Computed values

Compound  Space group  System  Theory  Remark  Substitution energy E$_{sub}$ [eV]
MgAuIn  #216  substitutional Sn on the In site, 1 out of 16  HSE06  doubtful  -0.20
Ba$_{4}$Mg$_{3}$  #139  substitutional Sr on the Ba site (4-fold site), 1 out of 20  SevenNet-l3i5 (machine-learned potential)  -  0.09
ordered Ta$_{1.5}$Nb$_{0.5}$VC$_{3}$  #99  substitutional Ti on the vanadium site (site 1 of 2), 1 out of 8  r2SCAN  -  -1.37
W2Ru5Co  Amm2  Zr substituting for W (site 1 of 2), 1 in 8  PET-OMAD-S (machine-learned potential)  -  -0.21
SrYCuS3  Cmcm  As substituting for S (5-fold site), 1 in 18  r²SCAN+rVV10+SOC  doubtful: it includes the strain energy of another functional's geometry  3.08
epsilon-InSe  P-6m2  Mo substituting for In (site 2 of 2), 1 in 16  HSE06  doubtful: it includes the strain energy of another functional's geometry  2.77
RbICl$_{6}$  #12  substitutional F on the Cl site (site 1 of 2), 1 out of 24  HSE06  doubtful: it includes the strain energy of another functional's geometry  -1.64
ordered Cd$_{0.5}$Zn$_{0.5}$S$_{0.875}$Se$_{0.125}$  #156  substitutional Cu on the Zn site (site 3 of 4), 1 out of 12  MACE-MPA-0 (machine-learned potential)  -  1.45
Ta$_{2}$NbW$_{5}$  #115  substitutional Sc on the Nb site, 1 out of 4  HSE06  -  1.42
MAX-phase Mo$_{2}$GaC  -  substitutional Cr on the Ga site, 1 out of 8  PBEsol  -  1.73
ordered Mg$_{0.5}$Cd$_{0.5}$Se$_{0.75}$Te$_{0.25}$  #5  substitutional Cl on the Se site (site 2 of 2), 1 out of 12  PBEsol+D3(BJ)  doubtful: it includes the strain energy of another functional's geometry  0.55
WSTe  -  substitutional Bi on the Te site in a sheet, 1 out of 12  r2SCAN  -  1.61